Q: What does r2SCAN meta-GGA give for V12WGe3 (Pmmm)?
A: The 4p-projected electron count per Ge site in the occupied bands is 3.3 and the centroid of the occupied Ge 4p PDOS (EF = 0) is -3.65 eV.

Q: What does r2SCAN meta-GGA give for rhombohedral SrPdPtSn (R3m)?
A: The 4d-projected electron count per Pd site in the occupied bands is 9.5, the centroid of the occupied Pd 4d PDOS (EF = 0) is -2.98 eV, the 5d-projected electron count per Pt site in the occupied bands is 9.2, the centroid of the occupied Pt 5d PDOS (EF = 0) is -3.14 eV, the 5s-projected electron count per Sn site in the occupied bands is 1.5 and the centroid of the occupied Sn 5s PDOS (EF = 0) is -8.01 eV.

Q: What does r2SCAN meta-GGA give for monoclinic Yb3Ga4Ge6 (C2/m)?
A: The 5d-projected electron count per Yb site in the occupied bands is 1.7, the centroid of the occupied Yb 5d PDOS (EF = 0) is -4.72 eV, the 4f-projected electron count per Yb site in the occupied bands is 13.8, the centroid of the occupied Yb 4f PDOS (EF = 0) is -0.38 eV, the 4s-projected electron count per Ga site in the occupied bands is 1.0 and the centroid of the occupied Ga 4s PDOS (EF = 0) is -7.36 eV.

Task: estimate the r2SCAN meta-GGA result for orthorhombic Sr3Mg2In3 (Cmcm).
Answer: 5s-projected electron count per In site in the occupied bands 1.6, centroid of the occupied In 5s PDOS (EF = 0) -5.26 eV, 5p-projected electron count per In site in the occupied bands 3.3 and centroid of the occupied In 5p PDOS (EF = 0) -1.29 eV